Simulation summary

According to HSE, a neutral Pd vacancy (site 2 of 5) in MnPd14Ag [P4/mmm] (32-atom cell) has a net spin magnetic moment per cell of 18.78 μB and a maximum site-projected spin moment of 4.480 μB.